First-principles data

According to harmonic transition-state theory on RPBE//rev-vdW-DF2, *WHCl4 + *H → *WCl4 + *H2 on W(110) (remark: only an estimate, as no saddle converged) has a log10 k_fwd (s⁻¹ per site, unit coverages) at 200 °C of -0.9, a log10 k_fwd (s⁻¹ per site, unit coverages) at 300 °C of 1.8, a log10 k_fwd (s⁻¹ per site, unit coverages) at 400 °C of 3.7 and a common logarithm of the rate constant of the back reaction in s⁻¹ per site, at 300 °C and unit coverages of 9.5. At the harmonic transition-state theory on r²SCAN+rVV10//rev-vdW-DF2 level, the dissociation step *Si2 → 2 *Si on the (110) facet of IrAl terminated by both Al and Ir (remark: the same calculation in rev-vdW-DF2 missed its lab check on barriers; the saddle is mainly another motion than the bond's breaking) shows a log10 k_fwd (s⁻¹) at 200 °C of 11.2, a log10 k_fwd (s⁻¹) at 300 °C of 11.5, a log10 k_fwd (s⁻¹) at 400 °C of 11.6 and a common logarithm of the rate constant of the back reaction in s⁻¹ per site, at 300 °C and unit coverages of 4.5. At the harmonic transition-state theory on RPBE//rev-vdW-DF2 level, the decomposition of chemisorbed or physisorbed CH3C(CH2)CH3 to surface-bound CH3C(CH2)CH2 and H on N/Ti-terminated TiN(100) (remark: the reactant is unbound in this method, so this means little) shows a log10 k_fwd (s⁻¹) at 200 °C of -1.2, a log10 k_fwd (s⁻¹) at 300 °C of 1.1 and a log10 k_fwd (s⁻¹) at 400 °C of 2.7. At the harmonic transition-state theory on rev-vdW-DF2 level, the reaction CCHCHCHCHC* → 2 CHCHC* on Si-terminated Mo3Si(110) (remark: this method missed its lab check on barriers) shows a log10 k_fwd (s⁻¹) at 200 °C of 1.2, a log10 k_fwd (s⁻¹) at 300 °C of 3.3, a log10 k_fwd (s⁻¹) at 400 °C of 4.8 and a common logarithm of the rate constant of the back reaction in s⁻¹ per site, at 300 °C and unit coverages of -2.1.